First-principles data

With DFT-r2SCAN, we obtain for Na5TlO4 (Pmmn) a mass density of 4.07 g/cc, an energy relative to the most stable decomposition products of 15 meV atom⁻¹ and a crystal binding energy relative to isolated atoms of 3.21 eV atom⁻¹.
With DFT-r2SCAN, we obtain for Ca2Ir2PtSi5 (Ibam) (non-spin-polarized) a mass density of 7.89 g/cc, a crystal binding energy relative to isolated atoms of 5.57 eV atom⁻¹ and a density of states at the Fermi level of 0.42 per eV per atom.
With DFT-r2SCAN, we obtain for Pd5Sn3 (P63/mcm) a mass density of 10.20 g/cc, an energy relative to the most stable decomposition products of 91 meV atom⁻¹, a crystal binding energy relative to isolated atoms of 4.22 eV atom⁻¹ and a density of states at the Fermi level of 0.38 per eV per atom.
Calculations on cesium lithium tungstate (F-43m) with r2SCAN+rVV10 yield a mass density of 4.36 g/cc and a crystal binding energy relative to isolated atoms of 5.59 eV atom⁻¹.
Calculations on VNiP (P-62m) (no spin) with DFT-r2SCAN yield a mass density of 6.79 g/cc, a crystal binding energy relative to isolated atoms of 5.03 eV atom⁻¹ and a density of states at the Fermi level of 0.717 per eV per atom.
With DFT-r2SCAN, we obtain for SiPN3 (Cm) a mass density of 3.04 g/cc, an energy relative to the most stable decomposition products of 59 meV atom⁻¹ and a crystal binding energy relative to isolated atoms of 5.25 eV atom⁻¹.
With DFT-r2SCAN, we obtain for Ba3HfRe2O9 (P4/mmm) a mass density of 8.91 g/cc and a crystal binding energy relative to isolated atoms of 6.23 eV atom⁻¹.
With r2SCAN+U+rVV10, we obtain for RbFeCl3 (C2/c) a mass density of 3.26 g/cc and an energy relative to the most stable decomposition products of -18 meV atom⁻¹.
With r2SCAN+rVV10, we obtain for Cs3RbSrCl6 (R-3c) a mass density of 3.26 g/cc, an energy relative to the most stable decomposition products of 9 meV atom⁻¹ and a crystal binding energy relative to isolated atoms of 3.67 eV atom⁻¹.
With DFT-r2SCAN, we obtain for Ti2VB6 (R-3m) a mass density of 4.73 g/cc, an energy relative to the most stable decomposition products of 6 meV atom⁻¹, a crystal binding energy relative to isolated atoms of 6.68 eV atom⁻¹ and a density of states at the Fermi level of 0.28 per eV per atom.
With DFT-r2SCAN, we obtain for Ni4CuZn3 (P4/mmm) a mass density of 9.02 g/cc, a crystal binding energy relative to isolated atoms of 3.54 eV atom⁻¹ and a density of states at the Fermi level of 0.483 per eV per atom.
Calculations on ZnTh2TiP2N8 (C2) with DFT-r2SCAN yield a mass density of 7.33 g/cc and a crystal binding energy relative to isolated atoms of 5.75 eV atom⁻¹.
Calculations on CoScF6 (C2) with r2SCAN+U yield a mass density of 3.37 g/cc and an energy relative to the most stable decomposition products of 10 meV atom⁻¹.
Calculations on RbLu2ScO5 (P-6m2) with r2SCAN+rVV10 yield a mass density of 7.16 g/cc, an energy relative to the most stable decomposition products of 44 meV atom⁻¹ and a crystal binding energy relative to isolated atoms of 6.64 eV atom⁻¹.
Calculations on Mg2Mo3O8 (P63mc) with DFT-r2SCAN yield a mass density of 5.42 g/cc, an energy relative to the most stable decomposition products of -57 meV atom⁻¹ and a crystal binding energy relative to isolated atoms of 5.74 eV atom⁻¹.
With DFT-r2SCAN, we obtain for SmMg3N3 (R3m) a mass density of 4.49 g/cc and an energy relative to the most stable decomposition products of 183 meV atom⁻¹.
With DFT-r2SCAN, we obtain for TlBa4Cu3O8 (P4/mnc) a mass density of 6.68 g/cc, an energy relative to the most stable decomposition products of 52 meV atom⁻¹ and a crystal binding energy relative to isolated atoms of 4.59 eV atom⁻¹.
With DFT-r2SCAN, we obtain for Li2In3 (I4/mmm) a mass density of 5.59 g/cc, a crystal binding energy relative to isolated atoms of 2.33 eV atom⁻¹ and a density of states at the Fermi level of 0.335 per eV per atom.
With DFT-r2SCAN, we obtain for U3Ir3Zn3H2 (P-62m) a mass density of 13.78 g/cc, a crystal binding energy relative to isolated atoms of 4.68 eV atom⁻¹ and a density of states at the Fermi level of 0.745 per eV per atom.
With r2SCAN+rVV10, we obtain for Eu2CoO4 (I4/mmm) a mass density of 8.48 g/cc, an energy relative to the most stable decomposition products of 10 meV atom⁻¹, a crystal binding energy relative to isolated atoms of 5.71 eV atom⁻¹ and a density of states at the Fermi level of 1.21 per eV per atom.
Calculations on KCuTe (P4/nmm) with DFT-r2SCAN yield a mass density of 4.69 g/cc, an energy relative to the most stable decomposition products of 80 meV atom⁻¹ and a crystal binding energy relative to isolated atoms of 2.96 eV atom⁻¹.
With DFT-r2SCAN, we obtain for lithium metaborate (R32) a mass density of 2.44 g/cc, an energy relative to the most stable decomposition products of 99 meV atom⁻¹ and a crystal binding energy relative to isolated atoms of 5.83 eV atom⁻¹. In the lab, LiBO2 (phase not stated) shows a density of 2.18 g/cm³ (298 K, monoclinic).
With r2SCAN+rVV10, we obtain for La2GeBr2 (P-3m1) a mass density of 5.09 g/cc and a crystal binding energy relative to isolated atoms of 4.83 eV atom⁻¹.
With DFT-r2SCAN, we obtain for molybdenum monoboride (I41/amd) a mass density of 8.58 g/cc, an energy relative to the most stable decomposition products of -106 meV atom⁻¹ and a density of states at the Fermi level of 0.32 per eV per atom. In experiments on it, the density is 8.65 g/cm³ (α).
Calculations on Li2SrCa2O4 (R-3m) with DFT-r2SCAN yield a mass density of 3.57 g/cc, an energy relative to the most stable decomposition products of 36 meV atom⁻¹ and a crystal binding energy relative to isolated atoms of 4.99 eV atom⁻¹.
With DFT-PBE, we obtain for YScAl2O6 (Pmc21) a mass density of 4.71 g/cc, an energy relative to the most stable decomposition products of 54 meV atom⁻¹ and a crystal binding energy relative to isolated atoms of 6.64 eV atom⁻¹.
With r2SCAN+rVV10, we obtain for TlMn3GaO8 (R-3m) a mass density of 4.95 g/cc, an energy relative to the most stable decomposition products of 54 meV atom⁻¹ and a crystal binding energy relative to isolated atoms of 4.87 eV atom⁻¹.
Calculations on CuPdTeSe3 (Pc) with DFT-r2SCAN yield a mass density of 6.71 g/cc, an energy relative to the most stable decomposition products of 30 meV atom⁻¹, a crystal binding energy relative to isolated atoms of 3.18 eV atom⁻¹ and a density of states at the Fermi level of 0.40 per eV per atom.
Calculations on CuGe2P3 (Cc) with DFT-r2SCAN yield a mass density of 4.37 g/cc, an energy relative to the most stable decomposition products of -37 meV atom⁻¹ and a crystal binding energy relative to isolated atoms of 3.78 eV atom⁻¹. When CuGe2P3 (phase not stated) is measured, the density is 4.318 g/cm³.
Calculations on yttrium hydroxide (P21) with DFT-r2SCAN yield a mass density of 3.80 g/cc, an energy relative to the most stable decomposition products of 29 meV atom⁻¹ and a crystal binding energy relative to isolated atoms of 4.88 eV atom⁻¹. As measured, Y(OH)3 (hexagonal, P63/m) has a density of 3.81 g/cm³.
Calculations on CsPd2F5 (Imma) with DFT-r2SCAN yield a mass density of 5.32 g/cc, an energy relative to the most stable decomposition products of -9 meV atom⁻¹ and a crystal binding energy relative to isolated atoms of 3.54 eV atom⁻¹.
With r2SCAN+D3, we obtain for distorted perovskite strontium hafnium sulfide a mass density of 5.24 g/cc and an energy relative to the most stable decomposition products of -32 meV atom⁻¹.